{"compound": "C7H3F2P", "space_group": "P21/m, No. 11", "method": "rVV10", "theoretical electronic band gap [eV]": 2.39}